Simulation summary

Hf3Ni2Ge3 (Cmcm) by optB86b-vdW (remark: doubtful: it includes the strain energy of another functional's geometry) → formation energy per atom -0.72 eV/atom
HfCoSi (I4/mmm) by DFT (LDA) (remark: doubtful: it includes the strain energy of another functional's geometry) → formation energy per atom -0.87 eV/atom
CoMn (P-3m1, trigonal) by DFT-r2SCAN → formation energy per atom 0.42 eV/atom
AsCuGa3PTe2 (I212121, orthorhombic) by DFT-r2SCAN → formation energy per atom -0.39 eV/atom
CdHg4Se2S3 (C2) by DFT-r2SCAN (remark: doubtful) → formation energy per atom -0.32 eV/atom
CoSnTi (P63/mmc, hexagonal) by DFT-HSE06 (remark: doubtful: it includes the strain energy of another functional's geometry) → formation energy per atom -0.12 eV/atom
Nb12Mo3W (I4/mmm) by SevenNet-l3i5 (machine-learned potential) → formation energy per atom -0.06 eV/atom
Pb6S5Te (C2/m) by MACE-MPA-0 (machine-learned potential) → formation energy per atom -0.50 eV/atom
In2Al5P2As5 (R3m) by DFT-HSE06 (remark: doubtful: it includes the strain energy of another functional's geometry) → formation energy per atom -0.55 eV/atom
CoRuCu10 (Cm) by DFT (LDA) (remark: doubtful: it includes the strain energy of another functional's geometry) → formation energy per atom 0.15 eV/atom
GeMo2SiV12 (Fm-3, cubic) by DFT-r2SCAN → formation energy per atom -0.21 eV/atom
Ru3ScTi2 (P4/mmm, tetragonal) by DFT-HSE06 (remark: doubtful: it includes the strain energy of another functional's geometry) → formation energy per atom -0.94 eV/atom
Cd6S2Se3Te (P31m) by TM (remark: doubtful: it includes the strain energy of another functional's geometry) → formation energy per atom -0.51 eV/atom
Co4Fe7Ni4Pd4Pt (I4mm, tetragonal) by PET-OMat-S (machine-learned potential) → formation energy per atom -0.05 eV/atom
FeMo5Co (Amm2) by DFT-PBEsol → formation energy per atom 0.18 eV/atom
Ce3In2 (Immm, orthorhombic) by DFT-PBEsol → formation energy per atom -0.21 eV/atom
PbSnTa4Ti2 (C2, monoclinic) by DFT-PBEsol → formation energy per atom -0.02 eV/atom
SSc2 (P4/nmm, tetragonal) by SevenNet-l3i5 (machine-learned potential) → formation energy per atom -1.23 eV/atom
MgPt2SnSr (I-4m2, tetragonal) by DFT-HSE06 (remark: doubtful: it includes the strain energy of another functional's geometry) → formation energy per atom -0.88 eV/atom
Sr6ZnBi2 (P-62m) by BEEF-vdW (remark: doubtful: it includes the strain energy of another functional's geometry) → formation energy per atom -0.52 eV/atom
Mo4S10Ta (Cm, monoclinic), isolated sheet, 1 ML by r2SCAN+SOC (remark: doubtful: it includes the strain energy of another functional's geometry) → formation energy per atom -1.02 eV/atom
CoNb5PtRu5 (Imm2, orthorhombic) by DFT-HSE06 (remark: doubtful: it includes the strain energy of another functional's geometry) → formation energy per atom -0.33 eV/atom
Nb5S2 (I4/mmm, tetragonal) by BLYP (remark: doubtful: it includes the strain energy of another functional's geometry) → formation energy per atom -0.50 eV/atom
titanium diselenide (Fd-3m, cubic) by PET-MAD-S 1.6+D3(BJ) (machine-learned potential) → formation energy per atom -1.30 eV/atom